Computed values

1. bare Pnma-NiSi(010) (shortest cell edge along b), surface Ni atom (bonded to 6 Si, and to Mo of the adsorbate; 1.3 Å below the adsorbate-free surface's top heavy atom) beside intact adsorbed MoO2Cl2, adsorbate coverage of 0.89 per nm²: r2SCAN on r2SCAN+rVV10 geometries (remark: the thin slab distorts; the surface is metastable, as it has a lower form) ground-state Bader charge of Ni -0.59 e, Bader charge on Ni in the core-hole state, including the charge of the hole -0.18 e